Computed values

| formula | symmetry | system | functional | remark | result |
|---|---|---|---|---|---|
| hydroxylated m-HfO2(-111) with 2.3 terminal and 2.3 bridging OH groups per nm² | - | gain peak (mostly the umbrella of CH3 bonded to Si) in the infrared difference spectrum (after less before, reacting groups only, field normal to the surface, 20 cm-1 line width) of the step O-H* + SiMe3Cl → O-SiMe3* + HCl, simulation cell of 1.3 nm² | r²SCAN+rVV10 | not checked against measurements; the product may have lower forms | gain in integrated IR intensity per cell, taken as that of one line of matching height 21 km/mol |
| NiAl | Pm-3m | dissolved Li, rich limits set by the pure elements or spontaneous vacancies, ignoring other compounds | r2SCAN | this method missed its lab check; this route is in doubt | Q (V_Ni mechanism, equilibrium, Ni-rich, from the most stable site) 5.04 eV; activation energy for Al-vacancy-mediated diffusion at equilibrium under Ni-rich conditions, referenced to the most stable site 3.12 eV; activation energy for Ni-vacancy-mediated diffusion at equilibrium under Al-rich conditions, referenced to the most stable site 2.81 eV; Q (V_Al mechanism, equilibrium, Al-rich, from the most stable site) 5.12 eV |
| α-cristobalite SiO2(101) surface with 4.9 single silanol groups per nm² | - | Ge atom (bonded to 4 F, and to O of the surface) of intact adsorbed GeF4, adsorbed at a surface density of 0.61 × 10¹⁴ per cm² | HSE06 ΔSCF on r²SCAN+rVV10 geometries | not checked against measurements; a 3p hole stands in for the 3d one; at best metastable, as a reacted form is lower | Ge 3d5/2 XPS peak shift in binding energy, referenced to Ge with 4 bonded F neighbours in GeF4 vapour -1.73 eV |
| bcc Mg | - | (001) single crystal, transport along [100], fully diffuse surface scattering (p = 0) | r²SCAN + a Boltzmann size-effect model | the phonons aren't converged; the lattice has imaginary phonons at 295 K in one or more functionals | resistivity at 295 K for a film thickness of 5 nm 13.5 μΩ cm; resistivity at 295 K for a film thickness of 10 nm 10.3 μΩ cm; resistivity at 295 K for a film thickness of 20 nm 8.32 μΩ cm |
| antipolar Pbca phase of Hf0.5Zr0.5O2 with 9.38% of anion sites occupied by N and 4.69% of O sites left vacant for charge compensation | - | relaxed lattice parameters and positions (zero stress), one Hf16Zr16O55N6 SQS, no configurational averaging | r²SCAN+rVV10 | - | mean Hf charge state from Bader partitioning, positive for electron loss 2.70 e; mean Zr charge state from Bader partitioning, positive for electron loss 2.63 e; mean O charge state from Bader partitioning, positive for electron loss -1.36 e; mean N charge state from Bader partitioning, positive for electron loss -1.77 e |
| InGaZnO4 in a low-density amorphous state at 4.75 g/cm³ | - | In atom (bonded to 6 O; 3.84 Å from the defect) at an O vacancy (charge 0; the missing O was bonded to 2 Ga and 1 Zn; nearest metals Zn at 1.3 Å, Ga at 1.6 Å, Ga at 1.7 Å, Ga at 3.5 Å and In at 3.8 Å) | LAK on r²SCAN geometries | such values missed their lab check, which had only other elements; a learned potential made the glass; the sign means little, as η is near 1 | ¹¹⁵In NMR quadrupolar coupling parameter C_Q 231 MHz |
| amorphous Ga-Zn-O with Ga:Zn = 1:2 | - | O atom (bonded to 1 Ga and 2 Zn; 2.86 Å from the defect) at an O vacancy holding one H (charge -1; as H on metal; the missing O was bonded to 2 Ga and 1 Zn; nearest metals Ga at 1.6 Å, Ga at 1.7 Å, Zn at 2.1 Å, Zn at 2.6 Å and Zn at 3.5 Å) | LAK on r²SCAN geometries | such values missed their lab check; a learned potential made the glass; metals trap two of the electrons, and in HSE06 such forms are almost never as stable as charge +1 | ¹⁷O NMR quadrupolar coupling parameter C_Q 4.78 MHz |
| Al2O3 | - | primary knock-on oxygen atom, structure: corundum, PKA coordination: 4 Al, cell: 190 atoms, temperature: 0 K, recoil angle to [10-10]: ~3°, angle from head-on to a bonded neighbor: 39°, impact parameter: 0.2 Å (O atom 2.9 Å ahead), recoil energy: 56.3 eV, one trajectory | r2SCAN | not checked against measurements | stored energy of the relaxed damage 11.47 eV |
| gas-phase reaction H2O + Si(O)(OSiH3)2 → Si(OH)2(OSiH3)2 | - | second reactant: a molecular model of a silanone, which is an Si=O; surface modeled: silica | r²SCAN-D4//ωB97X-D3(BJ) | not checked against measurements | molar reaction enthalpy ΔrH at T = 298 K -297.2 kJ mol⁻¹ |
| gas-phase reaction TiCp2(OiPr)2 → TiCp2H(OiPr) + Me2CO | - | - | r²SCAN-D4//PBE0-D3(BJ) | not checked against measurements | ΔH(298 K) of reaction 133.1 kJ mol⁻¹ |
| w-ZnO with 4.17% La and 2.08% compensating vacancies on the cation sublattice | - | relaxed lattice parameters and positions (zero stress), one Zn45La2O48 SQS, no configurational averaging | r2SCAN | not checked against measurements | a 3.248 angstrom; cell length c 5.254 angstrom |
| aqueous cleavage of the B-N bond of B(OH)2-NHB(NH2)2 (a cluster model of boron nitride) by acid hydrolysis with H3O⁺ | - | 3 additional explicit H₂O, etchant at 1 mol L⁻¹, associative reaction path | DLPNO-CCSD(T)/CBS//B3LYP-D4 plus ωB97M-V/SMD solvation | this method missed its lab check; the change with temperature is unreliable | per-bond log10 TST rate (rate in s⁻¹) for 1 M etchant at T = 80 °C 5.6; per-bond log10 TST rate (rate in s⁻¹) for 1 M etchant at T = 160 °C 5.4 |
| gaseous TeH(NMe2) | - | name: (dimethylamido)hydridotellurium | binary-encounter-Bethe (BEB) theory on Hartree-Fock orbitals with an ωB97M-V threshold | not checked against measurements | peak electron-impact TICS 13.1 Å²; peak position of the electron-impact ionization cross section 66 eV |
| reaction SnI3(g) → SnI2(g) + I(g) | - | - | B2GP-PLYP-D3(BJ)//ωB97X-D3(BJ) | not checked against measurements | bond dissociation energy at 0 K 1.03 eV |
| amorphous indium gallium zinc oxide with an atomic ratio of In:Ga:Zn = 1:3:2 | - | O atom (neighbours Ga at 1.85 Å (which has 4 O), Ga at 1.96 Å (5 O), In at 2.17 Å (4 O); 3.23 Å from the defect) at an O vacancy (charge +1; the missing O was bonded to 2 In and 2 Zn; nearest metals In at 2.0 Å, Zn at 2.1 Å, Zn at 2.3 Å, In at 2.8 Å and Zn at 3.2 Å) | HSE06 on r²SCAN geometries | not checked against measurements; a learned potential made the glass; this form is never the stable one in HSE06 | A_iso(¹⁷O) -64.5 MHz; principal ¹⁷O hyperfine coupling constant of smallest magnitude -48.0 MHz; ¹⁷O HFC tensor principal value of intermediate magnitude -48.1 MHz; largest-magnitude ¹⁷O A-tensor principal component -97.6 MHz |
| W5Si3 | I4/mcm | W_Si–V_Si defect complex | r2SCAN | not checked against measurements; a lower path may exist | migration volume in the basal plane 12.4 Å³; in-plane attempt frequency ν* (Vineyard), basal plane 5.5 THz; absolute value of the imaginary vibrational frequency at the transition state for diffusion within the basal plane 6.6 THz |
| bare (110) face of tungsten | - | MoF6 adsorbed on a full inhibitor layer of butanethiol (bound by BuSH → C4H9* + S* + ½ H2; 2.7 per nm²), supercell area of 1.48 nm² | r²SCAN+rVV10 | not checked against measurements; the inhibitors move aside, over an unknown barrier | adsorption energy for molecular (undissociated) adsorption, negative if favorable -2.29 eV |
| SiO2/Si(110) system with nitrogen incorporation | - | Si atom (bonded to 4 O at 1.62 to 1.66 Å; 4.8 Å into the amorphous SiO2 from the interface) in a stack | PBEsol ΔSCF on HSE06 geometries | atoms' shifts narrowly missed their lab check; one small model of the interface; the frozen core made Si's shifts 12% too large in test molecules; includes this model's interface dipole | Si 2p CLS vs. mean BE inside the Si 3.75 eV; initial-state Si 2p core-level shift with respect to the average line position in the Si interior 1.52 eV; final-state part of the Si 2p CLS (vs. Si interior mean) 2.23 eV |
| the gas-phase protolysis TiBr4 + HCl → TiBr3Cl + HBr | - | - | CCSD(T)//ωB97X-D3(BJ) | the same calculation in ωB97M-V missed its lab check on transition metals' reaction enthalpies | molar reaction enthalpy ΔrH at T = 298 K 3.9 kJ mol⁻¹ |
| H-transfer step from adsorbed CH2CHCH2 to the Ir(111) surface, CH2CHCH2* → CH2CHCH* + H* | - | - | RPBE//rev-vdW-DF2 | not checked against measurements | ΔrE for separately adsorbed species -0.01 eV |
| Ge-I | - | substitutional O impurity (O_Ge) | HSE06 | - | O–Ge nearest-neighbour bond length for charge 0 1.88 angstrom; off-center displacement of O (charge state 0) 0.67 angstrom; O–Ge nearest-neighbour bond length for charge -1 1.84 angstrom; off-center displacement of O (charge state -1) 1.02 angstrom; O–Ge nearest-neighbour bond length for charge -2 1.82 angstrom; off-center displacement of O (charge state -2) 1.36 angstrom |
| pristine RuAl (110) facet | - | N atom (in C8H24N4Ta; bonded to 2 C and Ta; N-C 1.45 to 1.46 Å, N-Ta 2.01 Å) of reacted Ta(NMe2)5 (split into C8H24N4Ta (on Al and Ru), C2H5N (on Al and Ru) and H (on Ru)), adsorbed at a surface density of 1.00 × 10¹⁴ per cm² | RPBE ΔSCF on r²SCAN+rVV10 geometries | its lab check passed, but had no case like this; other products may be lower | N 1s binding energy (referenced to the Fermi level, calibrated to one measured line) 398.38 eV |
| protonolysis reaction AlH(CH3)2(g) + HCOOH(g) → AlH(HCOO)(CH3)(g) + CH4(g) | - | - | CCSD(T)//ωB97X-D3(BJ) | - | molar reaction enthalpy ΔrH at T = 298 K -214.7 kJ mol⁻¹ |
| reaction tmeda* → CH3N(CH2)CH2CH2N(CH3)CH3* + H* on Co/Si-terminated CoSi(100) | - | tmeda: tetramethylethylenediamine | rev-vdW-DF2 | not checked against measurements | ΔrE for separately adsorbed species 0.27 eV |